Simulation summary

HSE06+D3(BJ) predicts that Mo2ReS5Te [Cm] has a cell volume per atom of 17.8 A^3/atom.
DFT (r2SCAN) predicts that zirconium(IV) sulfide (ZrS2) [I4/m] has a theoretical density of 3.160 g/cm3, an average nearest-neighbor distance ⟨dNN⟩ of 2.539 Å, a cell length a of 13.26 Å, a c-axis length of 3.714 Å and a mean distance between the zirconium site and the 6 closest atoms of 2.564 Å. In the lab, ZrS2 (hexagonal, P-3m1) shows a density of 3.82 g/cm³ (theoretical density).
DFT (PBEsol) gives LaRuBN [P4/nmm] a cell volume per atom of 13.7 A^3/atom.
MACE-MPA-0 (machine-learned potential) predicts that AuSbAs2 [I-42d] has a second-order elastic constant C44 of 10.50 GPa, a polycrystalline Poisson's ratio ν (Hill average) of 0.424, a longitudinal wave velocity of the polycrystalline aggregate of 3.102 km/s, an isotropic aggregate VS of 1.127 km/s and a θD from the mean sound velocity of 125.8 K.